2H-WSe2 (P63/mmc) with Re on 12.5% of the W sites (2.0×10²¹ cm⁻³), bulk layered crystal, periodic array of neutral dopants, at the undoped r2SCAN+rVV10 lattice, site symmetry mm2, no spin-orbit coupling | LAK on r2SCAN+rVV10 geometries (remark: not checked against measurements; another form is close in energy, and other methods may prefer it; its carriers are neither clearly free nor bound) | mean energy of the majority-spin Re d level in the conduction band above the valence band edge 1.96 eV | minimum energy of the spin-majority Re d level in the CB, measured from the valence band maximum 1.37 eV | E$_{top}$ − E$_{VBM}$ of the majority-spin Re d resonance in the conduction band 2.66 eV | filling of the majority-spin Re d level in the conduction band 0.0 % | Re site-projected fraction of the majority-channel Re d-like CB states 32 %